Simulation summary

According to rev-vdW-DF2 with HSE06 band edges, interstitial As in MgZnSe2 in P-4m2 (an ordered alloy, with the pure elements as reservoirs) (remark: a lower state may be missing; not checked against measurements) has a defect formation energy at mid-gap of 2.69 eV and a q minimizing the formation energy E_f(q) at E_F = E_g/2 above the VBM of 1 e.